Calculated properties

crystal; system; functional; result
prereaction complex for the insertion TaF5(g) + SiHCl(g) → Ta(SiHClF)F4(g); singlet state; ωB97X-D3(BJ); "entropy at 298 K and 1 bar relative to the separated reactants -159.3 J/(mol K); Ta-Cl distance (additional bond between the two reactants) 2.50 Å; Ta-Cl Mayer bond order (additional bond between the two reactants) 0.60; total Hirshfeld charge on the first reactant's atoms -0.04 e"
the reactant complex of the gas-phase protolysis Mo(CH3O)Cl3 + CH3OH → Mo(CH3O)2Cl2 + HCl; triplet; ωB97X-D3(BJ); "entropy at 298 K and 1 bar relative to the separated reactants -172.9 J/(mol K); total Hirshfeld charge on the first reactant's atoms -0.20 e; net spin population on the first reactant's atoms 1.96"
an intermediate of the gas-phase ligand exchange Ta(N(CH3)2)5 + AlH(CH3)2 → TaH(N(CH3)2)4 + Al(N(CH3)2)(CH3)2; singlet, with both the old and the new bonds; ωB97X-D3(BJ); "entropy at 298 K and 1 bar relative to the separated reactants -211.2 J/(mol K); total Hirshfeld charge on the first reactant's atoms 0.15 e"
the reactant complex of the gas-phase abstraction Al(N(CH3)2)3 + O → Al(CH3NCH2)(N(CH3)2)2 + OH; triplet; ωB97X-D3(BJ); "entropy at 298 K and 1 bar relative to the separated reactants -111.4 J/(mol K); Al-O distance (additional bond between the two reactants) 1.77 Å; Al-O Mayer bond order (additional bond between the two reactants) 1.08; total Hirshfeld charge on the first reactant's atoms 0.32 e; net spin population on the first reactant's atoms 1.09"
product adduct in the gas-phase ligand-exchange reaction of Nb(CH3)2F3 with Al(CH3)3 to give Nb(CH3)3F2 and Al(CH3)2F; singlet state; ωB97X-D3(BJ); "entropy at 298 K and 1 bar relative to the separated reactants -180.9 J/(mol K); F-Al distance (additional bond between the two reactants) 1.81 Å; F-Al Mayer bond order (additional bond between the two reactants) 0.58; total Hirshfeld charge on the first reactant's atoms 0.00 e"
intermediate of the gas-phase ligand exchange Ir(acac)(cod) + SiH(CH3)3 → IrH(cod) + Si(CH3)3(OC(CH3)(CHC(CH3)(O))); "singlet, whose only reacting bonds are the old Ir-O and the new Ir-H; acac: acetylacetonate, cod: 1,5-cyclooctadiene"; ωB97X-D3(BJ); "entropy at 298 K and 1 bar relative to the separated reactants -179.1 J/(mol K); Ir-Si distance (additional bond between the two reactants) 2.35 Å; Ir-Si Mayer bond order (additional bond between the two reactants) 0.83; total Hirshfeld charge on the first reactant's atoms 0.13 e"
oxidative-addition intermediate for Ru(CH2CHCH2)2(g) + SiH2Cl2(g) → Ru(CH2CHCH2)2(SiH2Cl)Cl(g); singlet spin state, old bonds retained alongside the new; ωB97X-D3(BJ); "entropy at 298 K and 1 bar relative to the separated reactants -181.3 J/(mol K); Ru-H distance (additional bond between the two reactants) 1.65 Å; Ru-H Mayer bond order (additional bond between the two reactants) 0.49; total Hirshfeld charge on the first reactant's atoms 0.11 e"
association complex formed by InH(CH3)2 and BH3 in the gas phase before they exchange ligands to yield InH2(CH3) and BH2CH3; singlet state; ωB97X-D3(BJ); "entropy at 298 K and 1 bar relative to the separated reactants -143.7 J/(mol K); In-B distance (additional bond between the two reactants) 2.41 Å; In-B Mayer bond order (additional bond between the two reactants) 0.31; H-B distance (additional bond between the two reactants) 1.28 Å; H-B Mayer bond order (additional bond between the two reactants) 0.65; total Hirshfeld charge on the first reactant's atoms 0.31 e"
an intermediate of the gas-phase reaction Ru(C2H5)Cp(CO)2 + Si(OH)(CH3)(OSiH3)2 → Ru(OSi(CH3)(OSiH3)2)Cp(CO)2 + C2H6; "singlet, in which the incoming O or N is bound to a CO's carbon, off the path; second reactant: a molecular model of a silanol beside a methyl; surface modeled: a low-k organosilicate"; ωB97X-D3(BJ); "entropy at 298 K and 1 bar relative to the separated reactants -215.8 J/(mol K); Ru-H distance (additional bond between the two reactants) 1.85 Å; Ru-H Mayer bond order (additional bond between the two reactants) 0.20; C-O distance (additional bond between the two reactants) 1.38 Å; C-O Mayer bond order (additional bond between the two reactants) 0.84; total Hirshfeld charge on the first reactant's atoms 0.17 e"
the reactant complex of the gas-phase ligand exchange WOF4 + SiH2Cl2 → WH(O)F3 + SiHCl2F; singlet; ωB97X-D3(BJ); "entropy at 298 K and 1 bar relative to the separated reactants -147.8 J/(mol K); W-Cl distance (additional bond between the two reactants) 2.89 Å; W-Cl Mayer bond order (additional bond between the two reactants) 0.22; total Hirshfeld charge on the first reactant's atoms -0.12 e"
intermediate complex in the gas-phase protolytic reaction between RuCl2(CO)3 and N2H4 forming Ru(NH2NH)Cl(CO)3 and HCl; singlet electronic state, H still bonded to N and Ru newly bonded to N, no other reacting bonds present; ωB97X-D3(BJ); "entropy at 298 K and 1 bar relative to the separated reactants -191.0 J/(mol K); Cl-H distance (additional bond between the two reactants) 2.05 Å; Cl-H Mayer bond order (additional bond between the two reactants) 0.23; total Hirshfeld charge on the first reactant's atoms -0.33 e"
product complex of the gas-phase reaction Hf(CH3O)(MeCp)2(CH3) + Si(NH2)4 → Hf(CH3O)(MeCp)(CH3)(NH2) + Si(NH2)3(cyclo[C(CH3)CHCHCHCH]); "singlet; second reactant: a molecular model of an amino group; surface modeled: silicon nitride"; ωB97X-D3(BJ); "entropy at 298 K and 1 bar relative to the separated reactants -208.5 J/(mol K); Hf-N distance (shorter additional bond between the two reactants) 2.40 Å; Hf-N Mayer bond order (shorter additional bond between the two reactants) 0.48; Hf-N distance (longer additional bond between the two reactants) 2.41 Å; Hf-N Mayer bond order (longer additional bond between the two reactants) 0.40; total Hirshfeld charge on the first reactant's atoms -0.18 e"